First-principles data

Calculations on triclinic Ag16Hg8Ge7RuO32 (P1, triclinic) with HSE06 yield a calculated energy band gap of 0.00 eV. With r2SCAN, we obtain for SmPt3Se4 (Pm-3n) a theoretical density of 10.16 g/cm³, an E_hull (compound itself excluded from the hull) of 110 meV per atom and a density of states at the Fermi level of 0.37 per eV per atom. With r2SCAN, we obtain for a neutral N monovacancy in tetragonal La3CuN3 (P4/mmm, tetragonal) a total magnetic moment change ΔM upon vacancy formation of 0.00 Bohr magnetons. With r2SCAN+U, we obtain for rhombohedral ScCr(BO3)2 (R-3, rhombohedral) a K0 of 194 GPa.